DFT results

RuB (Immm) | WC (remark: doubtful: it includes the strain energy of another functional's geometry) | energy relative to the P-6m2 phase 21.50 meV per atom
MgZnO2 (P3m1) | PBEsol | energy relative to the P-6m2 phase -4.23 meV per atom
HfS (P63mc) | RPA@r2SCAN | energy relative to the P-6m2 phase 551.5 meV per atom